First-principles data

* bare (110)-oriented molybdenum surface, surface Mo atom (bonded to H and 10 Mo; level with the adsorbate-free surface's top heavy atom; one of 2 alike) beside reacted H2 (split into 2 × H (on Mo)), 0.89 nm⁻² coverage: RPBE ΔSCF on r²SCAN+rVV10 geometries (remark: other products may be lower) Fermi-referenced Mo 3d5/2 XPS binding energy calibrated to a single measured peak 227.69 eV, ΔBE(Mo 3d5/2) vs. the substrate peak -0.21 eV